{"formula": "Au2Ti9Si2C4N2", "sg": "#166", "xc": "r²SCAN", "density [g/cm³]": 6.80, "energy above competing phases [meV/atom]": 40, "cohesive energy [eV/atom]": 6.23, "states at Fermi level [per eV per atom]": 0.36}
{"formula": "Al3NaAs2Te2", "sg": "#115", "xc": "r2SCAN+rVV10", "energy of formation [eV/atom]": -0.66}
{"formula": "OsIrSbTeS2", "sg": "#29", "xc": "r2SCAN+rVV10", "density [g/cm³]": 10.45, "energy above competing phases [meV/atom]": 87, "cohesive energy [eV/atom]": 5.03}
{"formula": "Sc6Pd6CuAl16", "sg": "Fm-3m", "xc": "r²SCAN", "remark": "the magnetic order is undecided", "largest atomic moment [μB]": 0.25, "magnetisation [T]": 0.07, "size of the spin polarisation at Fermi level [%]": 12, "lead of parallel spins over the best other order [meV per magnetic atom]": 2}
{"formula": "Zr3Y6N8F2(0001) surface", "sg": "#166", "xc": "DFT-LDA", "work function [eV]": 3.22}
{"formula": "NiBaGeO", "sg": "#129", "xc": "r2SCAN+rVV10", "shear modulus [GPa]": 41, "Young's modulus [GPa]": 108}
{"formula": "Pa4CuTl11F32(110) surface", "sg": "#8", "xc": "r²SCAN", "surface energy [J/m2]": 0.19}
{"formula": "Al2Ta3Ti5B8C2", "sg": "#194", "xc": "r²SCAN", "energy of formation [eV/atom]": -0.91}
{"formula": "PtCa2Si3", "sg": "#191", "xc": "r²SCAN", "mean energy of a set of vacancies [eV]": 2.05}
{"formula": "PtNi3N(211) surface", "sg": "#221", "xc": "r²SCAN", "surface energy [J/m2]": 2.00}
{"formula": "Hg3Pt2", "sg": "#167", "xc": "r²SCAN", "density [g/cm³]": 16.47, "energy above competing phases [meV/atom]": 140, "cohesive energy [eV/atom]": 2.52, "states at Fermi level [per eV per atom]": 0.41}
{"formula": "Cs2La2AsS2", "sg": "R-3m", "xc": "optB86b-vdW", "volume [Å³/atom]": 37.8}